First-principles data

hexagonal Mg$_{4}$RhPdSi$_{2}$ (space group P-6m2)
functional: DFT-r2SCAN
interband ε2 (0.5 eV): 13
interband ε2 (0.75 eV): 21
interband ε2 (1 eV): 13
interband ε2 (1.25 eV): 13
interband ε2 (1.5 eV): 12
interband ε2 (2 eV): 18

orthorhombic Zr$_{6}$Rh$_{5}$Pd (space group Immm)
functional: DFT-r2SCAN
unscreened plasma energy of free electrons: 4.93 eV
least unscreened plasma energy over polarisations: 4.29 eV
lowest plasmon: 11.55 eV
plasmonic quality −ε1/ε2 at 633 nm: 0.55
sunlight absorbed by an opaque piece: 38 %
daylight through a 10 nm film: 46 %

Ca4Ti4O11 (space group P1)
functional: r2SCAN+U
electron mass (at 5° from b): 0.62 m_e
electron mass (at 5° from the normal to the bc plane): 0.78 m_e
electron mass (along c): 34 m_e

orthorhombic LaEu$_{3}$V$_{4}$O$_{16}$ (space group C222)
functional: DFT-r2SCAN
effective density of valence states at 300 K: 7.6e+20 per cm³
distance to the next valence band of its spin: 0.00 eV
distance to the valence top of the other spin: 0.25 eV